compound & symmetry & method & V/N [Å³/atom] \\
\hline
NdCoSi2 & Cmcm, no. 63 & r²SCAN & 17.1 \\
Cs15Ca16VI16Br32 & Cm & r2SCAN0 & 39.3 \\